triclinic AlIn₅As₄Sb₂ in P1, no. 1, neutral Al antisite on the As site (site 2 of 4), relative to the pure elements, supercell of 24 atoms by mBEEF (remark: doubtful: it includes the strain energy of another functional's geometry) → defect formation energy 2.4 eV
Sc2MoO6 in P42/mnm, neutral Mo vacancy, 36-atom cell, from the pure elements by SOGGA (remark: doubtful: it includes the strain energy of another functional's geometry) → defect formation energy 13.2 eV
Ba2Ag4SnGe3 in P-4m2, neutral Ag vacancy (site 3 of 3), 40-atom cell, from the pure elements by r2SCAN meta-GGA → defect formation energy 0.5 eV
monoclinic Zn₂Cd₄Se₅Te in Cm, no. 8, neutral Cd self-interstitial, relative to the pure elements, supercell of 36 atoms by SevenNet-l3i5 (machine-learned potential) → defect formation energy 1.0 eV
Ba3NbTi2O9 in P-3m1, neutral O vacancy (next to 1 Nb and 1 Ti), 30-atom cell, from the pure elements by MACE-MPA-0 (machine-learned potential) → defect formation energy 5.9 eV
orthorhombic ordered Ge₀.₀₆₂₅Si₀.₉₃₇₅ in Pmm2, no. 25, neutral Si self-interstitial, 32-atom host supercell, Si-rich regime by DFT-LDA (remark: doubtful: it includes the strain energy of another functional's geometry) → defect formation energy 3.2 eV
tetragonal Sn₃GeSi₂ in I4̄m2, no. 119, neutral Sn self-interstitial, relative to the pure elements, supercell of 30 atoms by r2SCAN meta-GGA → defect formation energy 3.4 eV
monoclinic Sc₆SiAs₂Se₃ in C2/m, no. 12, neutral Se vacancy (site 2 of 2), relative to the pure elements, supercell of 36 atoms by SevenNet-l3i5 (machine-learned potential) → defect formation energy 3.7 eV
tetragonal AlLiSe₂ in I4̄2d, no. 122, neutral Al vacancy, relative to the pure elements, supercell of 32 atoms by DFT-LDA (remark: doubtful: it includes the strain energy of another functional's geometry) → defect formation energy 5.2 eV
monoclinic ordered Sn₀.₅Ge₀.₅ in P2₁, no. 4, neutral Sn vacancy (site 2 of 3), 24-atom host supercell, Sn-rich regime by DFT-LDA (remark: doubtful: it includes the strain energy of another functional's geometry) → defect formation energy 1.9 eV
Sc4AsBi3 in Cmmm, neutral Bi vacancy (site 2 of 2), 32-atom cell, from the pure elements by DFT (PBEsol) → defect formation energy 2.5 eV
tetragonal TaTi₅Sb₂ in P4̄m2, no. 115, neutral Ti antisite on the Ta site, relative to the pure elements, supercell of 32 atoms by r2SCAN meta-GGA → defect formation energy -0.4 eV
ZrPt5As in P4/mmm, neutral Pt-on-Zr antisite, 28-atom cell, from the pure elements by PET-MAD-S 1.6 (machine-learned potential) → defect formation energy 4.5 eV
orthorhombic ordered Zr₀.₅Ti₁.₅N in Amm2, no. 38, neutral N vacancy (next to 5 Ti and 1 Zr), relative to the pure elements, supercell of 24 atoms by DFT-LDA (remark: doubtful: it includes the strain energy of another functional's geometry) → defect formation energy 5.3 eV
tetragonal Pd₅ScSi in P4/mmm, no. 123, neutral Pd vacancy (12-fold site), relative to the pure elements, supercell of 28 atoms by DFT (PBEsol) → defect formation energy 2.1 eV
tetragonal PdMgSrSi₂ in I4̄m2, no. 119, neutral Pd antisite on the Mg site, relative to the pure elements, supercell of 25 atoms by HSE06 hybrid DFT (remark: doubtful: it includes the strain energy of another functional's geometry) → defect formation energy -0.9 eV
tetragonal Ni₃IrZr₂Si₄ in P4̄m2, no. 115, neutral H interstitial, relative to the pure elements, supercell of 40 atoms by HSE06 hybrid DFT (remark: doubtful: it includes the strain energy of another functional's geometry) → defect formation energy 0.8 eV
tetragonal ordered Ge₀.₁₂₅Si₀.₈₇₅ in P4̄m2, no. 115, neutral Ge self-interstitial, 64-atom host supercell, Ge-rich regime by HSE06 hybrid DFT (remark: doubtful: it includes the strain energy of another functional's geometry) → defect formation energy 4.7 eV
Ti4MoAl3 in Cm, neutral Ti vacancy (next to 2 Al, 2 Mo and 8 Ti), 32-atom cell, from the pure elements by DFT (PBEsol) → defect formation energy 2.6 eV
tetragonal SnIn₄Mg₄ in I4/mmm, no. 139, neutral In antisite on the Mg site, relative to the pure elements, supercell of 27 atoms by r2SCAN meta-GGA → defect formation energy 0.3 eV
tetragonal ordered Ba₀.₅Ca₀.₅IrN in P4̄m2, no. 115, neutral Ir self-interstitial, relative to the pure elements, supercell of 24 atoms by TM (remark: doubtful: it includes the strain energy of another functional's geometry) → defect formation energy 3.5 eV
tetragonal GaAgAu₅ in P4/mmm, no. 123, neutral Ga antisite on the Ag site, relative to the pure elements, supercell of 28 atoms by HSE06 hybrid DFT (remark: doubtful: it includes the strain energy of another functional's geometry) → defect formation energy 0.0 eV
tetragonal Bi₂InSr in P4/mmm, no. 123, neutral Bi vacancy, relative to the pure elements, supercell of 32 atoms by DFT (PBEsol) (remark: doubtful) → defect formation energy 0.9 eV
orthorhombic HfSc₂BaO₆ in Pmc2₁, no. 26, neutral Sc vacancy, relative to the pure elements, supercell of 40 atoms by r2SCAN meta-GGA → defect formation energy 12.9 eV